We ran HSE06 on the (0001) surface plane of SrZnPdF6 (P312, No. 149) (top layer half a plane of ZnPd, then 3 F, from the bulk band edges) and found that its electron affinity (EA) is 3.79 eV.
When O_i in LuNbO4 (P2/c, No. 13) is calculated with r²SCAN with HSE06 band edges, the number of unpaired electrons (q = +2) is 0.00, the number of unpaired electrons (q = +1) is 1, the number of unpaired electrons (q = 0) is 0.00 and the number of unpaired electrons (q = -2) is 0.00.
We ran r2SCAN on the (001) surface plane of ordered Zr0.5Ti1.5Cu (P4mm, No. 99) (top layer Ti, then Ti and Cu) and found that its workfunction is 3.55 eV.
When the (001) surface plane of Ba2CaPd3O6 (Fmmm, No. 69) (top layer half a plane of Ba, then 2 O) is calculated with r2SCAN, the bulk CBM minus lowest unoccupied surface-state energy is 0.33 eV and the scalar surface stress ½ Tr f (positive if tensile) is -0.6 N/m.